Q: What does r2SCAN+SOC give for a neutral V_N center in Ti3InN2 in P63/mmc (48 atoms per supercell)?
A: The density of states N(E) averaged over approximately E_F ± 0.4 eV is 0.513 states/eV per atom.

Task: estimate the WC result for Ta4AuC3 in P63/mmc.
Answer: density of states N(E) averaged over approximately E_F ± 0.4 eV 0.391 states/eV per atom

Task: estimate the DFT-HSE06 result for an Al_Ga center in Mo2Ga2C in P63/mmc (substitution level 1/16).
Answer: density of states N(E) averaged over approximately E_F ± 0.4 eV 0.316 states/eV per atom

Q: What does HISS give for a neutral Ni_Ga center in La2Ni3Ga2 in P21/m (28 atoms per supercell)?
A: The density of states N(E) averaged over approximately E_F ± 0.4 eV is 0.471 states/eV per atom.

Q: What does DFT (LDA) give for a Bi_Se center in ordered Sc2Se0.5Te2.5 in C2/m (substitution level 1/4)?
A: The density of states N(E) averaged over approximately E_F ± 0.4 eV is 0.267 states/eV per atom.

Q: What does DFT-r2SCAN give for VOs in Pm-3m (remark: doubtful: a missing or small moment may come from starting with too little spin, or none)?
A: The density of states N(E) averaged over approximately E_F ± 0.4 eV is 1.191 states/eV per atom.

Task: estimate the vdW-DF2 result for Hf2PdAu3 in P4mm.
Answer: density of states N(E) averaged over approximately E_F ± 0.4 eV 0.362 states/eV per atom

Q: What does DFT-r2SCAN give for a neutral Zn-on-Mg antisite (next to 1 Au, 3 Mg and 12 Zn) in Mg3AuZn8 in Cm (36-atom cell)?
A: The density of states N(E) averaged over approximately E_F ± 0.4 eV is 0.223 states/eV per atom.

Q: What does DFT-r2SCAN give for a Si_Ge center in Sc3ZnAl3Ge2 in P31m (substitution level 1/6)?
A: The density of states N(E) averaged over approximately E_F ± 0.4 eV is 0.431 states/eV per atom.

Task: estimate the DFT-HSE06 result for a neutral V_Pd center (site 2 of 5) in ScPd14Zn in P4/mmm (32 atoms per supercell).
Answer: density of states N(E) averaged over approximately E_F ± 0.4 eV 0.732 states/eV per atom

Task: estimate the DFT (LDA) result for Pb substituting for Al in GaAlNP in P-4m2 (1 in 8).
Answer: density of states N(E) averaged over approximately E_F ± 0.4 eV 0.074 states/eV per atom

Q: What does DFT (LDA) give for TiIr2Co3Al2 in P-4m2?
A: The density of states N(E) averaged over approximately E_F ± 0.4 eV is 0.892 states/eV per atom, the spin polarization around the Fermi energy is -45.82 % and the largest single-site spin moment (m_max) is 1.486 μB.

Task: estimate the DFT-PBEsol result for Co substituting for Pd (4-fold site) in Y2Pd3ZnSi4 in P-4m2 (1 in 12).
Answer: density of states N(E) averaged over approximately E_F ± 0.4 eV 0.361 states/eV per atom

Task: estimate the r2SCAN-L result for La4Pt4MgIn in P4/m.
Answer: density of states N(E) averaged over approximately E_F ± 0.4 eV 0.673 states/eV per atom

Task: estimate the AM05 result for a neutral Ti-on-Pt antisite in Ti2PtNiAl2 in P-6m2 (36-atom cell).
Answer: density of states N(E) averaged over approximately E_F ± 0.4 eV 0.801 states/eV per atom

Task: estimate the DFT-HSE06 result for S substituting for I in Na2TcI6 in R-3 (1 in 24) (remark: doubtful: the cells may be in different spin or electronic states, so their differences needn't come from the stated change).
Answer: density of states N(E) averaged over approximately E_F ± 0.4 eV 0.366 states/eV per atom

Task: estimate the DFT-r2SCAN result for Ti2WCo in P4/mmm.
Answer: density of states N(E) averaged over approximately E_F ± 0.4 eV 0.787 states/eV per atom, spin polarization around the Fermi energy 10.49 % and largest single-site spin moment (m_max) 1.201 μB

Q: What does DFT-PBEsol give for a Co_Al center in Heusler NbRu2Al (substitution level 1/8)?
A: The density of states N(E) averaged over approximately E_F ± 0.4 eV is 0.342 states/eV per atom, the spin polarization around the Fermi energy is -13.31 %, the net spin magnetization integrated over the cell is 2.809 μB and the largest single-site spin moment (m_max) is 1.913 μB.

Q: What does DFT-HSE06 give for a Cd_Al center (next to 6 Al and 8 Ru) in Ru3PtAl4 in Pmmm (substitution level 1/16)?
A: The density of states N(E) averaged over approximately E_F ± 0.4 eV is 0.319 states/eV per atom.

Q: What does DFT-HSE06 give for Pd substituting for Ru in CaRu2Ga3 in Cmcm (1 in 8)?
A: The density of states N(E) averaged over approximately E_F ± 0.4 eV is 0.388 states/eV per atom.

Task: estimate the r2SCAN+SOC result for Cl substituting for C (site 3 of 4) in HfTa5C6 in P4/mmm (1 in 24).
Answer: density of states N(E) averaged over approximately E_F ± 0.4 eV 0.282 states/eV per atom

Task: estimate the DFT-r2SCAN result for a neutral Ge vacancy (site 6 of 8) in TaMo2RuGe8 in Pm (24-atom cell).
Answer: density of states N(E) averaged over approximately E_F ± 0.4 eV 0.385 states/eV per atom

Q: What does MS-PBEl give for Sr4Cu3Ga in Pmm2?
A: The density of states N(E) averaged over approximately E_F ± 0.4 eV is 0.664 states/eV per atom.

Q: What does optB88-vdW give for IrAl3 in P63/mmc?
A: The density of states N(E) averaged over approximately E_F ± 0.4 eV is 0.224 states/eV per atom.